First-principles data

a-InGaZnO$_{4}$, O atom (bonded to 2 In and 2 Zn; 2.97 Å from the defect) at an O vacancy holding one H (charge -1; as H on metal; the missing O was bonded to 1 In, 1 Ga and 1 Zn; nearest metals In at 1.8 Å, Zn at 1.9 Å, Ga at 2.1 Å, In at 2.7 Å and In at 3.5 Å) | DFT (r2SCAN) (remark: not checked against measurements; a learned potential made the glass; it may ionize in a larger cell; metals trap two of the electrons, and in HSE06 such forms are almost never as stable as charge +1; without the cell's charged background, about 0.2 eV higher per unit of positive charge; with the core hole its sign may differ) | initial-state O 1s binding energy relative to the average for oxygen in the defect-free film: -0.60 eV | O 1s binding energy shift in the initial-state approximation, relative to the same atom without the defect: -0.14 eV